DFT results

crystal & system & method & remark & activation barrier from the separately adsorbed reactants [eV] \\
\hline
reaction MoHF₄* + H* → MoF₄* + H₂* on the Mo(110) surface & - & rev-vdW-DF2 & this method missed its lab check; only an estimate, as no saddle converged & 0.50 \\
the reaction Ir(EtCp)(chd)* + O* → Ir(chd)* + cyclo[C(CH2CH3)(O)CHCHCHCH]* on Ir(100) & chd: 1,3-cyclohexadiene & optB88-vdW//rev-vdW-DF2 & the same calculation in rev-vdW-DF2 missed its lab check; an adsorbed state has a lower form, perhaps behind a barrier; DFT didn't follow the whole path & 0.45 \\
reaction Rh(cod)(Cp)* + O* → Rh(cyclo[CCH₂CH₂CHCHCH₂CH₂CH])(Cp)* + OH* on Rh(100) & cod: 1,5-cyclooctadiene & r2SCAN+rVV10//rev-vdW-DF2 & the same calculation in rev-vdW-DF2 missed its lab check & 1.62 \\
reaction Ru(cymene)(tmm)* + O* → Ru(cyclo[C(CH(CH3)2)CHCHC(CH2)CHCH])(tmm)* + OH* on Ru(0001) precovered with 7.5 O per nm² & 1.59 nm² cell, cymene: p-cymene, tmm: trimethylenemethane & optB88-vdW//rev-vdW-DF2 & the same calculation in rev-vdW-DF2 missed its lab check on clean surfaces' barriers & 1.54 \\